With transition-state theory on HSE06-D3(BJ)//r2SCAN+rVV10, we obtain for the reaction N-SiH2(NEt2)* + NH3 + NH3 → N-SiH2(NH2)* + HNEt2 + NH3 (co-reactant's ligand exchange; following N-H* + SiH2(NEt2)2 → N-SiH2(NEt2)* + HNEt2; the grafted Si is bonded to one NH of the surface) on (0001) surface of β-Si3N4 covered with NH2 (6.0 nm⁻²) and NH (6.0 nm⁻²) (cell area 1.50 nm²) (remark: r2SCAN+rVV10 missed its lab check on barriers) a log_10 k(100 °C) for barrier crossing by the adsorbed reactant (k in s⁻¹) of -7.0, a log_10 k(200 °C) for barrier crossing by the adsorbed reactant (k in s⁻¹) of -3.9, a log_10 k(300 °C) for barrier crossing by the adsorbed reactant (k in s⁻¹) of -1.8 and a log_10 k(400 °C) for barrier crossing by the adsorbed reactant (k in s⁻¹) of -0.4.